{"formula": "fluorinated wurtzite ZnO(0001) surface with an initial bridging F coverage of 5.6 nm⁻² and 2.8 O atoms per nm² each replaced by 2 F atoms", "case": "lateral cell area of 1.08 nm²", "xc": "r2SCAN+rVV10", "remark": "a rebuilt layer, which a real surface needn't reach; from a provisional projection; the polar slab has an unscreened field", "mean ICOHP per F–Zn bond for added F coordinated to 4 Zn and lying more than 0.6 Å below at least one of them [eV]": -0.88, "average ICOBI(F–Zn) (added F bound to 4 Zn, one or more of which sit over 0.6 Å above it)": 0.09}